| compound | symmetry | case | theory | remark | result | experiment |
|---|---|---|---|---|---|---|
| NbN | I41md | +2.4% biaxial strain in the (001) plane, other dimensions held | CHGNet 0.3.0+D3(BJ) (machine-learned potential) | - | strain-induced change in total energy 34.73 meV atom⁻¹; mean in-plane normal stress in the tension-positive convention 19.04 GPa | - |
| In$_2$PBi | P3m1 | - | DFT-r2SCAN | - | crystal density 6.145 g/cm^3; average nearest-neighbor distance 2.683 Å; unit-cell edge length a 4.453 Å; c 14.78 Å; mean Bi-site bond distance (CN = 4) 2.854 Å | - |
| Ag$_3$Au$_2$Zn | P4/mmm | - | DFT-PBEsol | without LO-TO splitting | highest optical phonon frequency at Γ 163 1/cm | - |
| MgCdS$_2$ | P-4m2 | -1.2% isotropic strain within the (001) plane | PBEsol+D3(BJ) | - | strain-induced change in total energy 0.933 meV atom⁻¹; mean in-plane normal stress in the tension-positive convention -0.573 GPa | - |
| PtPd2Tl | C2/m | - | DFT-r2SCAN | - | cell volume per atom 17 Å³ per atom | - |
| SnGeSe$_4$ | P-42c | - | DFT-PBEsol | - | cell volume per atom 28 Å³ per atom | - |
| In$_2$Al$_5$N$_4$As$_3$ | Cm | - | r²SCAN+SOC | doubtful: it includes the strain energy of another functional's geometry | enthalpy of formation -0.6 eV/atom | - |
| Mg$_2$NiPd | Fm-3m | - | DFT-HSE06 | doubtful: it includes the strain energy of another functional's geometry | enthalpy of formation -0.5 eV/atom | - |
| LaYTl2Te2S2 | P2/m | - | r²SCAN+SOC | - | electron band mass 1.07 m_e | - |
| MgCuZn$_2$ | Cmmm | - | DFT-PBEsol | doubtful: it relaxed to a cell whose proportions differ from the given one's by over 8% | bulk modulus K 84 GPa | - |
| ZrIr$_2$ | Cmmm | fixed TiIr$_2$ cell | HISS | - | computed E$_{gap}$ 0.0 eV | unstrained ZrIr2 (Laves, Fd-3m): band gap 0 eV (a metal, no gap) |
| Ag$_2$GaBTe$_3$Se | P1 | - | DFT-PBEsol | - | cell volume per atom 25 Å³ per atom | - |
| Be$_2$Mg$_3$Se$_5$ | R3m | - | DFT-r2SCAN | - | cell volume per atom 22 Å³ per atom | - |
| hexagonal ZrO | - | - | r²SCAN-L | - | density of states within about 0.4 eV of the Fermi energy 0.067 states/eV per atom | - |
| CdZn$_3$Te$_3$Se | Pmm2 | - | DFT-PBEsol | - | longitudinal wave speed c$_L$ in a polycrystal 3.702 km s⁻¹; polycrystalline shear wave velocity 1.938 km s⁻¹; Debye temperature Θ$_D$ from the average sound velocity 212.9 K | - |
| Ta3AgAu2 | C2/m | - | PET-OMat-S (machine-learned potential) | - | polycrystalline shear wave velocity 2.012 km s⁻¹; Debye temperature Θ$_D$ from the average sound velocity 258.7 K | - |
| Ti3WSSe7 | Pm | - | rVV10 | - | enthalpy of formation -0.8 eV/atom | - |
| Ir2Cu2Ni | R-3m | - | DFT-PBEsol | - | wavenumber of the lowest-lying optical phonon at the Brillouin zone centre (negative if imaginary) 70.26 1/cm | - |
| Cd$_2$SPo | I-42d | - | PET-MAD-S 1.6 (machine-learned potential) | - | Hill-averaged shear modulus G$_H$ 13.48 GPa; E$_{VRH}$ 36.81 GPa; C$_{11}$ 56.50 GPa; C$_{12}$ 39.96 GPa; C$_{13}$ 40.43 GPa; C$_{33}$ 55.12 GPa | - |
| Cd$_4$Pb$_2$SSe$_5$ | P3m1 | - | DFT-r2SCAN | - | enthalpy of formation -0.7 eV/atom | - |
| YNi$_4$In | F-43m | - | HSE12 | without LO-TO splitting | highest optical phonon frequency at Γ 300 1/cm | - |
| BiInSb$_2$S$_6$ | Imm2 | - | PET-OMAD-S (machine-learned potential) | - | wavenumber of the lowest-lying optical phonon at the Brillouin zone centre (negative if imaginary) -83.11 1/cm | - |
| NaPbSb | P4/nmm | - | DFT (LDA) | - | density of states within about 0.2 eV of the Fermi energy 0.197 states/eV per atom | - |
| Sn$_8$PbSi | I-4 | - | DFT-PBEsol | - | wavenumber of the lowest-lying optical phonon at the Brillouin zone centre (negative if imaginary) 41.47 1/cm | - |